Relaxed structures from a DFT study of a Si dangling bond (backed by one Ge, one O and one Si) near the interface of HfO2/SiO2 on Si0.5Ge0.5(001) strained to Si

They can include metastable forms and reference structures, such as a clean host or a free molecule. Learned potentials proposed many of the starting structures, and made any amorphous part.

A reaction's end (Ge40H4Hf33O130Si82), relaxed in HSE06:
289
Lattice="10.8885 0 0 0 10.8885 0 1.0953 -0.3708 38.3968" pbc="T T T"
O 2.849 2.731 0.024
O 8.315 8.114 0.073
Si 9.462 9.259 0.149
Si 4.032 3.844 0.173
Si 1.97 7.05 0.245
Si 4.033 9.432 0.237
Si 1.6 1.723 0.28
Si 7.479 1.798 0.443
Si 7.213 6.961 0.355
Si 9.107 3.603 0.454
Si 0.203 8.098 1.445
Si 2.834 0.084 1.507
Ge 5.599 8.217 1.536
Si 8.475 0.031 1.574
Si 5.642 2.74 1.556
Si 3.023 5.48 1.576
Ge 0.069 2.784 1.679
Si 8.305 5.403 1.69
Si 4.251 1.372 2.919
Si 9.762 6.782 2.939
Ge 1.539 9.507 2.89
Ge 7.012 9.594 2.947
Ge 1.548 4.189 2.977
Ge 4.314 6.83 3.032
Ge 9.748 1.307 3.113
Ge 6.925 4.082 3.072
Si 5.581 0.017 4.347
Si 2.912 2.739 4.304
Si 8.383 8.161 4.294
Si 8.357 2.728 4.42
Si 0.168 5.484 4.407
Si 2.922 8.217 4.358
Ge 5.631 5.478 4.503
Ge 0.256 10.83 4.456
Ge 6.977 1.35 5.762
Ge 1.612 1.407 5.805
Ge 4.184 4.083 5.802
Si 9.719 4.096 5.786
Ge 1.572 6.837 5.759
Ge 7.066 6.872 5.827
Si 4.27 9.547 5.775
Ge 9.671 9.493 5.791
Si 2.954 0.017 7.19
Si 8.354 0.019 7.171
Ge 5.614 2.731 7.184
Si 11.057 2.738 7.179
Si 8.395 5.446 7.195
Si 2.905 5.5 7.199
Si 5.614 8.196 7.188
Ge 11.073 8.154 7.21
Ge 4.265 1.381 8.635
Si 9.694 1.374 8.551
Ge 1.555 4.112 8.57
Ge 6.994 4.113 8.598
Si 4.28 6.816 8.584
Ge 9.698 6.801 8.648
Ge 7.02 9.539 8.583
Ge 1.568 9.556 8.593
Si 11.006 0.001 9.934
Ge 5.679 0.026 10.033
Si 8.34 2.698 9.959
Si 2.95 2.817 9.993
Si 5.603 5.458 9.999
Si 2.949 8.175 9.966
Si 8.36 8.199 10.029
Ge 11.085 5.438 10.058
Ge 1.552 1.368 11.221
Ge 9.638 4.048 11.396
Si 4.294 4.132 11.45
Ge 6.996 6.802 11.405
Ge 1.597 6.859 11.42
Ge 4.308 9.509 11.405
Si 9.681 9.578 11.406
Ge 7.032 1.401 11.494
Si 2.935 0.092 12.629
Ge 11.047 2.619 12.696
Si 11.062 8.243 12.748
Si 8.33 5.432 12.826
Si 2.962 5.511 12.829
Si 8.332 -0.045 12.9
Si 5.621 2.76 12.872
Ge 5.67 8.162 12.909
Ge 1.499 4.095 13.999
Ge 1.623 9.621 14.025
Si 4.236 1.328 14.142
Si 9.638 6.941 14.074
Ge 9.739 1.28 14.249
Ge 6.969 4.12 14.323
Ge 4.201 6.877 14.377
Ge 7.009 9.544 14.463
H 10.63 6.469 15.247
Si 2.62 2.528 15.333
Si 0.547 0.196 15.505
Si 8.712 2.977 15.495
Si 3.267 8.796 15.517
Si 5.037 10.458 15.496
Si 5.843 5.777 15.651
Si 11.196 5.053 15.847
Si 8.232 7.866 15.753
O 1.553 1.416 15.889
O 9.807 4.12 15.923
O 7.047 6.797 16.059
O 3.06 3.302 16.702
O 8.189 2.211 16.838
H 5.289 0.039 16.889
O 11.226 10.281 16.919
O 2.51 8.695 16.995
O 5.147 5.411 17.072
O 8.968 8.036 17.221
Si 1.307 9.37 17.866
O 6.511 3.556 18.245
Si 7.89 2.719 18.342
Si 2.618 3.344 18.256
O 1.092 3.934 18.426
O 10.066 5.893 18.36
Si 5.335 4.637 18.464
Si 9.822 7.489 18.501
O 11.252 8.236 18.525
O 9.261 3.46 18.832
O 2.7 1.86 18.863
O 3.85 4.168 18.941
Si 10.537 4.474 19.008
O 1.981 10.236 19.052
O 7.482 1.498 19.291
O 5.94 5.565 19.642
Si 2.095 0.752 19.852
O 9.041 7.759 19.929
O 0.599 1.277 20.227
O 6.693 10.075 20.3
Si 7.561 0.543 20.576
O 10.76 4.714 20.572
O 9.158 0.261 20.761
Si 6.398 5.185 21.149
O 2.966 0.602 21.197
Si 10.416 1.033 21.383
O 7.84 4.53 21.416
Si 9.221 7.986 21.53
Hf 6.021 8.8 21.625
O 5.299 4.157 21.784
O 6.396 6.661 21.841
O 10.386 8.938 21.927
O 7.106 1.202 21.969
O 3.277 5.767 22.004
O 10.054 2.411 22.231
Hf 9.728 4.461 22.169
O 4.176 8.237 22.211
O 9.332 6.573 22.378
O 7.879 8.56 22.354
O 2.869 3.158 22.515
Si 3.907 4.376 22.537
O 1.583 7.708 22.481
O 11.06 0.276 22.664
Si 3.043 7.196 22.703
O 5.44 10.264 22.906
Hf 3.16 1.044 23.112
O 11.297 4.811 23.486
Hf 0.72 9.237 23.452
O 2.615 9.965 23.61
Hf 7.604 6.646 23.653
Hf 6.604 0.854 23.856
O 4.917 1.944 23.904
O 1.603 1.823 24.052
O 3.861 4.611 24.189
O 6.496 5.021 24.157
Hf 10.458 1.545 24.281
O 8.428 1.995 24.334
O 8.878 4.876 24.274
O 3.375 7.22 24.375
O 5.906 7.619 24.376
Hf 1.863 3.834 24.509
Hf 4.467 9.201 24.454
O 11.487 7.833 24.988
Hf 10.45 6.039 25.064
O 8.755 7.448 25.111
O 10.66 10.613 25.063
O 6.243 10.163 25.224
Hf 7.521 3.616 25.346
Hf 5.068 5.928 25.321
O 3.735 0.339 25.392
O 11.026 3.068 25.59
O 1.4 5.49 25.79
O 6.599 1.685 25.858
Hf 4.562 2.196 26.037
O 2.737 3.009 26.222
O 5.608 4.015 26.261
Hf 2.181 7.323 26.34
O 3.733 8.782 26.354
O 6.724 6.274 26.659
O 3.78 6.035 26.838
O 9.809 6.001 26.937
O 8.632 9.772 26.851
Hf 6.849 -0.24 27.086
Hf 8.326 7.586 27.112
Hf 10.552 10.431 27.118
O 1.481 0.776 27.184
O 8.01 3.759 27.24
O 1.306 9.124 27.201
Hf 3.044 10.476 27.239
O 9.954 1.459 27.373
Hf 0.962 2.714 27.491
O 4.717 0.901 27.674
O 6.531 8.825 27.89
Hf 6.536 4.923 28.228
O 10 7.938 28.349
O 1.968 6.906 28.396
O 7.286 1.144 28.512
O 10.411 3.917 28.53
O 2.267 3.79 28.648
Hf 8.898 2.502 28.709
O 4.935 3.682 28.796
Hf 3.403 5.473 28.82
O 8.05 6.179 28.876
Hf 9.982 5.861 29.077
O 5.244 6.399 29.174
O 2.797 9.722 29.201
O 10.649 10.331 29.198
Hf 0.857 8.513 29.305
Hf 5.623 1.886 29.532
O 0.95 1.87 29.685
O 7.324 3.469 29.739
Hf 5.797 8.336 29.72
O 5.432 10.487 29.975
O 3.759 1.511 30.225
O 11.091 6.939 30.44
Hf 2.385 2.973 30.529
O 9.296 1.873 30.595
O 2.925 5.108 30.704
O 7.408 8.217 30.704
Hf 3.638 10.369 30.849
Hf 10.921 0.487 30.91
O 9.57 4.649 31.083
O 4.441 8.484 31.221
O 0.929 9.359 31.212
O 5.881 2.499 31.574
Hf 7.957 3.241 31.728
O 1.974 0.847 31.927
O 1.094 3.688 31.987
Si 10.613 4.494 32.295
Si 7.745 8.408 32.269
O 3.538 3.389 32.389
O 7.106 4.922 32.42
O 9.203 7.846 32.526
Hf 11.191 7.865 32.472
O 9.909 0.097 32.603
O 2.429 7.215 32.587
O 7.497 9.951 32.65
Si 4.857 2.6 32.843
Hf 2.546 5.189 32.785
O 11.272 5.81 32.941
O 7.843 1.705 32.958
O 3.245 9.841 33.022
O 6.54 7.59 33.085
O 4.279 1.121 33.206
Si 8.441 0.247 33.253
Si 2.773 0.474 33.316
O 4.765 5.954 33.273
Hf 4.09 7.954 33.287
O 9.811 3.576 33.4
Si 6.412 5.941 33.426
O 5.452 3.311 34.183
O 11.213 8.71 34.267
O 1.949 0.777 34.631
O 2.473 5.211 34.744
O 7.219 5.846 34.84
O 8.294 0.066 34.875
Si 10.018 3.425 35.061
O 3.454 7.621 35.142
O 11.539 2.869 35.416
O 8.822 2.5 35.585
O 9.668 4.903 35.591
O 9.295 7.453 35.585
O 3.512 2.522 35.664
Si 5.136 2.784 35.709
Si 10.787 8.132 35.702
O 6.225 1.562 35.831
Si 1.984 1.937 35.772
Si 8.522 6.048 35.799
Si 2.481 6.46 35.765
Si 7.835 1.24 35.883
O 11.864 6.984 36.057
O 5.466 3.772 36.966
O 10.839 9.203 36.953
O 1.904 1.226 37.223
O 2.901 5.891 37.228
O 7.914 5.957 37.299
O 8.153 0.786 37.388
H 5.729 9.611 37.39
H 10.665 3.646 37.514
O 4.001 7.951 38.225
